Q: What does r2SCAN+rVV10 give for monoclinic K$_3$TeF$_7$ (Cm, #8)?
A: The ρ$_{calc}$ is 3.14 g/cm^3, the E$_{hull}$ (compound itself excluded from the hull) is 41 meV atom⁻¹ and the cohesive energy per atom is 3.75 eV atom⁻¹.

Task: estimate the r2SCAN result for tetragonal InPd$_6$Nb (P4/mmm, #123).
Answer: ρ$_{calc}$ 11.26 g/cm^3, E$_{hull}$ (compound itself excluded from the hull) -11 meV atom⁻¹, cohesive energy per atom 4.68 eV atom⁻¹ and DOS at E$_F$ 0.16 per eV per atom

Task: estimate the r2SCAN result for Sr6Al7O16 (I-43d).
Answer: net magnetization 0.00 μB/atom

Q: What does PBEsol give for the trigonal CuIr$_2$La$_6$ (2$\bar{1}$$\bar{1}$2) surface (P$\bar{3}$1m, #162)?
A: The E$_{surf}$ is 0.75 J m-2.